DFT results

| formula | symmetry | functional | static dielectric constant |
|---|---|---|---|
| sodium cobalt sulfide Na₂CoS₂ | Ibam, #72 | r2SCAN and HSE06 | 9.3 |
| NaBH₄ (sodium borohydride) | P4₂/nmc, #137 | r²SCAN | 6.7 |
| SrLaSbTe | R3m | r2SCAN and r2SCAN+rVV10 | 17.5 |
| yttrium scandium nitride YScN₂ | R3̄m, #166 | r²SCAN | 64.6 |
| Si₃As₄ | P4̄3m, #215 | r²SCAN | 14.5 |
| Cu(SCN)2 | P-1 | r2SCAN+rVV10 and HSE06 | 6.6 |
| In2SiO5 | Pnnm | r²SCAN | 7.3 |
| zinc manganese fluoride Zn₂MnF₆ | R3, #146 | r2SCAN+U and HSE06 | 6.3 |
| CsVOF₃ | Pbam, #55 | r2SCAN+U and HSE06 | 6.8 |
| BaBiO₂I | Cmcm, #63 | r²SCAN | 11.9 |
| ordered Mg₀.₅Zn₀.₅Co₂S₄ | F4̄3m, #216 | r²SCAN | 12.4 |
| FeIn2TeSe3 | P1 | r2SCAN+rVV10 and PBEsol+U | 11.8 |
| CsGd2Ag3Se5 | Cmcm | r2SCAN+rVV10 and PBEsol | 14.7 |
| Ni(VO)₂(PO₄)₂·4H₂O | I4/m, #87 | r2SCAN+U and HSE06 | 5.8 |
| SrAsO3 | P1 | r²SCAN | 8.4 |
| bismuth copper oxide BiCuO₂ | Immm, #71 | r²SCAN | 23.7 |
| La₂Al₂GeS₈ | Cmc2₁, #36 | r²SCAN | 13.7 |
| BaSrTi2N4 | P4mm | r²SCAN | 28.5 |
| rubidium terbium sulfide RbTbS₂ | R3̄m, #166 | r2SCAN and r2SCAN+rVV10 | 11.2 |
| MnH₂CPO₆ | C2/m, #12 | r2SCAN+U and HSE06 | 6.1 |
| Rb3V5O14 | P31m | r²SCAN | 17.4 |
| InSb₃Se₆ | P2₁/m, #11 | r2SCAN and r2SCAN+rVV10 | 35.1 |
| barium zirconium tin oxide Ba₂ZrSnO₆ | Fm3̄m, #225 | r²SCAN | 24.3 |
| clinopyroxene CaNiGe₂O₆ | - | r2SCAN+U and HSE06 | 9.0 |